Computed values

PBEsol run on Pb3CdSSeTe2 (Cm, #8) finished: electron effective mass = 0.20 mₑ
PBEsol+D3(BJ) run on ordered Mg0.5Hg0.5S (R-3m, #166) finished: electron effective mass = 0.38 mₑ
PBEsol run on ordered Mo0.5W0.5O3 (Pma2, #28) (remark: doubtful) finished: electron effective mass = 0.37 mₑ
rev-vdW-DF2 run on GaPSiS (P3m1, #156) finished: electron effective mass = 0.45 mₑ
PBEsol run on SnGa3AlSb2Te (Cm, #8) (remark: doubtful: the gap is so narrow that the bands may be inverted) finished: electron effective mass = 0.03 mₑ
r²SCAN+rVV10 run on PtSnHfS6 (P3m1, #156) finished: electron effective mass = 0.53 mₑ
LAK run on KGeO6I (P312) finished: electron effective mass = 0.56 mₑ
r²SCAN+rVV10 run on CdPb2SSe2 (P-3m1, #164) (remark: doubtful) finished: electron effective mass = 0.24 mₑ
LDA run on MgCa2Se3 (Cc, #9) finished: electron effective mass = 0.26 mₑ
r2SCAN run on AcBr2I (Cmcm, #63) finished: electron effective mass = 0.62 mₑ
vdW-DF3-opt2 run on Ge3Ga3Sb3SeS2 (P31m, #157) finished: electron effective mass = 0.19 mₑ
r2SCAN run on ordered Mg0.8Zn0.2Te (R3m, #160) finished: electron effective mass = 0.19 mₑ
r2SCAN run on TiSrF6 (R-3m, #166) finished: electron effective mass = 5.05 mₑ
rVV10 run on HRhS2 (Pmn2_1, #31) finished: electron effective mass = 0.31 mₑ
r²SCAN+D3(BJ) run on Bi4TeSe5 (Cm) finished: electron effective mass = 0.15 mₑ
LDA run on Zn3Ca2Se5 (R3m, #160) finished: electron effective mass = 0.15 mₑ
LDA run on Al2B2P3Sb (R3m, #160) finished: electron effective mass = 0.35 mₑ
r2SCAN run on ordered Hg0.2Zn0.8Te (P3m1, #156) finished: electron effective mass = 0.09 mₑ
r2SCAN run on Y2SSe2 (Immm, #71) finished: electron effective mass = 0.45 mₑ
mTASK run on K2NaP (F-43m) finished: electron effective mass = 0.37 mₑ
r²SCAN-L run on Sr2Y2AgAuSe6 (Amm2) finished: electron effective mass = 0.88 mₑ
r2SCAN run on Al3Ga2Sb3As2 (Imm2, #44) finished: electron effective mass = 0.11 mₑ
r2SCAN run on LiBaN (I4mm, #107) finished: electron effective mass = 0.28 mₑ
TASK run on TiSnO3 (P2_1/m, #11) (remark: doubtful) finished: electron effective mass = 2.99 mₑ
TASK run on AlSc5N6 (Pmmm, #47) (remark: doubtful) finished: electron effective mass = 0.32 mₑ
PBEsol run on BaAl2ZrO6 (P-3m1) finished: electron effective mass = 1.58 mₑ
PBEsol run on Mg4Rb2KCsP4 (I4mm, #107) finished: electron effective mass = 0.18 mₑ
r2SCAN run on KLaSn2O6 (Imm2) finished: electron effective mass = 0.38 mₑ
TASK run on LiCaCO3F (P-6m2) finished: electron effective mass = 1.59 mₑ
PBEsol run on Na2MgCdAs2 (P-4m2) (remark: doubtful: the gap is so narrow that the bands may be inverted) finished: electron effective mass = 0.04 mₑ
MS-B86bl run on Pt3S4TeSe (Cm, #8) (remark: doubtful) finished: electron effective mass = 0.33 mₑ
rev-vdW-DF2 run on Ag3Na2Br5 (C2/m, #12) finished: electron effective mass = 0.24 mₑ